Calculations on ordered ZnGe0.5Si0.5P2 in I-4 with SevenNet-0 (machine-learned potential) yield a Hill shear modulus of 22.84 GPa, an aggregate Young's modulus Y (VRH) of 61.84 GPa, a c11 of 91.25 GPa, a c12 of 61.28 GPa, a c13 of 59.33 GPa and a c33 of 92.48 GPa.

Measurements on Mn3Si (Fm-3m) find a band gap of 0 eV (metallic, no gap). With r2SCAN, we obtain for Mn3Si in P6_3/mmc (moments aligned ↑↑↓) a calculated band gap of 0.00 eV.

With HSEsol+SOC, we obtain for C8H8Br4 in P21/c (remark: doubtful) an effective mass of electrons of 2.07 m₀.

With PBEsol, we obtain for Lu6Cu2ZnAg3 in I4mm a density of states within about 0.4 eV of the Fermi energy of 0.626 states/eV per atom, a Hill shear modulus of 34.32 GPa, an aggregate Young's modulus Y (VRH) of 90.57 GPa, a c11 of 135.1 GPa, a c12 of 45.56 GPa and a c13 of 69.30 GPa.

Calculations on Sr2LuNbO6 in C2/m with MACE-MPA-0 (machine-learned potential) yield a bulk modulus B of 137 GPa.

Calculations on Pd2Pt3Ni2 in I4mm (on the lattice of Co2Pt3Ni2) with HSE06 yield a total magnetic moment per atom of 0.53 μB per atom.

Calculations on Ba2CuPd3Zn4 in C222 (uniaxial [100] strain of +2%, laterally clamped) with HSE06 yield a calculated band gap of 0.00 eV.

With r2SCAN, we obtain for In3BP4 in Amm2 a calculated band gap of 0.33 eV.

With SevenNet-0 (machine-learned potential), we obtain for IrCu7 in P-6m2 a Hill shear modulus of 28.03 GPa, an aggregate Young's modulus Y (VRH) of 78.31 GPa, a c11 of 186.0 GPa, a c12 of 121.1 GPa, a c13 of 66.64 GPa and a c33 of 257.2 GPa.

In the lab, unstrained WO3 (P21/c) shows an electron mass of 0.9 m_e (298 K, approximate value). Calculations on β-WO3 in Pbcn (-3% biaxial strain parallel to (001), zero out-of-plane strain) with r2SCAN (remark: doubtful: the result may have an error that comes from the set-up or the analysis) yield an effective mass of electrons of 0.53 m₀.

Calculations on Co2NiPtAl4 in Pmm2 with r2SCAN (remark: doubtful) yield a bulk modulus B of 181 GPa.

Calculations on MgMnTeO6 in P312 (under 4 GPa pressure) with HSE06 (remark: not the ground state) yield a highest spin magnetic moment among all atomic sites of 2.890 μ_B.